First-principles data

Task: estimate the rev-vdW-DF2 result for the Cu4Si(110) surface (#87) (7.9-Å-thick slab).
Answer: density of states within about 0.2 eV of the Fermi energy 0.338 states/eV per atom

Task: estimate the DFT (r2SCAN) result for a (100) film of VWRu (about 8 Å thick, with Os for the outermost Ru).
Answer: density of states within about 0.2 eV of the Fermi energy 0.923 states/eV per atom